Formula	Symmetry	Case	Functional	Remark	Top optical phonon [cm⁻¹]
GaB₃N₄	Pm	in the ScB₃N₄ lattice	GFN1-xTB (tight binding)	without LO-TO splitting	1114
Ca₂HgP₂	I4/mmm	-	BLYP	without LO-TO splitting	326